When BCu2InS4 (I-4) is calculated with PBEsol, the ΔEf is -0.44 eV/atom. We ran r2SCAN on Cs2Li4MoO6 (P-3m1) and found that its ΔEf is -1.95 eV/atom. We ran rSCAN on As4GaIn4P (R3m) (remark: doubtful: it includes the strain energy of another functional's geometry) and found that its ΔEf is -0.36 eV/atom. When CoIn3Mg (Pm-3m) is calculated with PBEsol, the ΔEf is 0.09 eV/atom. When Bi2GeSe2Te2 (R-3m) is calculated with mBEEF, the ΔEf is 0.08 eV/atom. When CdGaPSe (R3m) is calculated with rSCAN (remark: doubtful: it includes the strain energy of another functional's geometry), the ΔEf is -0.54 eV/atom. When Hf4Fe3Rh (P4/mmm) is calculated with HSE06 (remark: doubtful), the ΔEf is -0.29 eV/atom. We ran PBEsol on IrCuHgGa (I-4m2) and found that its ΔEf is 0.09 eV/atom. We ran HSE06 on Cr2V5Zr (I4/mmm) and found that its ΔEf is 0.50 eV/atom. When KNaMnCl6 (P312) is calculated with MACE-MPA-0 (machine-learned potential), the ΔEf is -1.45 eV/atom. When Hg2Mn2STe3 (R3m) is calculated with r2SCAN (remark: not the ground state), the ΔEf is -0.40 eV/atom. We ran r2SCAN on Ge2Pt3Si2Zr (Pm) and found that its ΔEf is -0.56 eV/atom. When LaCo2Ge2 (I4/mmm) is calculated with r2SCAN, the ΔEf is -0.52 eV/atom. We ran PBEsol on GaIn3O16P4 (C2) and found that its ΔEf is -1.87 eV/atom. When MgCd2ZnTe4 (Pmm2) is calculated with vdW-DF3-opt2, the ΔEf is -0.50 eV/atom. When PtS4V (P-3m1) is calculated with SCAN (remark: doubtful: it includes the strain energy of another functional's geometry), the ΔEf is -0.74 eV/atom. When Ti2Cu3Ga (Cmmm) is calculated with PBEsol, the ΔEf is -0.12 eV/atom. We ran LDA on Al2CrIr2NiTi2 (P-4m2) and found that its ΔEf is -0.74 eV/atom. We ran TM on BiCuInNi3 (P3m1) (remark: doubtful: it includes the strain energy of another functional's geometry) and found that its ΔEf is 0.03 eV/atom. We ran r2SCAN+D3(BJ) on Sb2S2Se (R3m) and found that its ΔEf is -0.30 eV/atom. We ran r2SCAN on AsIn3PSb (Pm) and found that its ΔEf is -0.30 eV/atom. We ran r2SCAN on Cr2Ta3 (I4/mmm) and found that its ΔEf is 0.09 eV/atom. We ran AM05 on TiTe5 (Cmmm) (remark: doubtful: it includes the strain energy of another functional's geometry) and found that its ΔEf is -0.18 eV/atom. When GaIn4P4Sb (R3m) is calculated with LDA (remark: doubtful: it includes the strain energy of another functional's geometry), the ΔEf is -0.15 eV/atom. We ran SCAN on Ga2MgSe4 (P-42m) (remark: doubtful: it includes the strain energy of another functional's geometry) and found that its ΔEf is -0.87 eV/atom. We ran TM on AlAu2Mg (Fm-3m) and found that its ΔEf is -0.41 eV/atom. When AlInTe4Zn (I-4) is calculated with r2SCAN, the ΔEf is -0.54 eV/atom. When Sr4Al2Ge2AsP (Pm) is calculated with r2SCAN, the ΔEf is -0.86 eV/atom. We ran r2SCAN on C2GaNb4 (R-3m) and found that its ΔEf is -0.59 eV/atom. When IrNi2Ta (P4/mmm) is calculated with PBEsol, the ΔEf is -0.47 eV/atom. When Co3CuAl4 (Pmmm) is calculated with RPA@PBEsol (remark: doubtful: it includes the strain energy of another functional's geometry), the ΔEf is -0.41 eV/atom. We ran MACE-MPA-0 (machine-learned potential) on CN4NbV4 (R3m) and found that its ΔEf is -0.90 eV/atom.